With HISS, we obtain for a nanosheet of ordered SnMoS2.5Se1.5 (space group Cm) (2 layers) a calculated bandgap energy of 0.84 eV.